Calculated properties

Within r²SCAN, orthorhombic RhPt2 (Immm, #71) is found to have a single-crystal elastic constant C11 of 404 GPa, a single-crystal elastic constant C12 of 201 GPa, a single-crystal elastic constant C13 of 139 GPa, a single-crystal elastic constant C22 of 331 GPa, a single-crystal elastic constant C23 of 199 GPa and a single-crystal elastic constant C33 of 400 GPa.

Within r²SCAN+U, triclinic Mn2Fe3Ti(PO4)6 (P1, #1) is found to have a mean Mn Bader volume of 10.4 Å^3, a mean Fe Bader volume of 7.6 Å^3, a mean Ti Bader volume of 6.7 Å^3, a mean P Bader volume of 2.8 Å^3 and a mean O Bader volume of 15.2 Å^3.

Within r²SCAN+rVV10, monoclinic LaAmI4 (C2/c, #15) is found to have a CBM effective mass of 1.70 m₀.

Within r²SCAN+rVV10, rhombohedral K4La3CeTe8 (R-3m, #166) is found to have a Ce magnetic moment of 1.04 μ_B.

Within r²SCAN, Sr3Sc2In9 (Immm) is found to have a bare intraband plasma frequency ħω_p of 2.78 eV, a lowest bare plasma energy over all polarisations of 2.63 eV, an energy of the lowest plasmon mode of 11.34 eV, an αs (opaque sample) of 43 %, a daylight transmission at 10 nm thickness of 21 % and a hyperbolic bandwidth of 0.00 eV.

Within r²SCAN, Ta3VMo8 (Immm) is found to have an avg. Bader charge (Ta) of 0.55 e, an avg. Bader charge (V) of 0.75 e and an avg. Bader charge (Mo) of -0.30 e.

Within r²SCAN, orthorhombic VMn6Al5 (Immm, #71) is found to have a modulus of rigidity (G) of 55.4 GPa, a modulus of elasticity of 138 GPa, a Poisson ratio (ν) of 0.25, a calculated density of 5.11 g/cm3, a bulk modulus (K) of 90.8 GPa and a universal anisotropy of 5.5.

Within r²SCAN, monoclinic MgZr5 (Cm, #8) is found to have an avg. Bader charge (Mg) of 1.32 e and an avg. Bader charge (Zr) of -0.25 e.